Calculated properties

With r2SCAN on r2SCAN+rVV10 geometries, we obtain for an m-ZrO₂ (1̄11) slab in vacuum (P21/c, 6 cation layers) (unpassivated, 44 Å² cell containing 2 In_Zr and 1 oxygen vacancy, dopants in the first cation layer at the surface) (remark: the same calculation in r2SCAN+rVV10 missed its lab check) a segregation energy from the film's middle (negative if favorable) of -0.811 eV per In.